According to r2SCAN meta-GGA, an O atom (bonded to 4 In; 2.74 Å from the defect) at an O vacancy holding one H (charge -1; as H on metal; the missing O was bonded to 1 In, 1 Ga and 1 Zn; nearest metals In at 1.8 Å, Zn at 1.9 Å, Ga at 2.1 Å, In at 2.7 Å and In at 3.5 Å) in InGaZnO4 (amorphous) (remark: such values missed their lab check; a learned potential made the glass; it may ionize in a larger cell; metals trap two of the electrons, and in HSE06 such forms are almost never as stable as charge +1) has a quadrupole coupling C_Q of ¹⁷O of 2.92 MHz and a field-gradient asymmetry η of 0.48.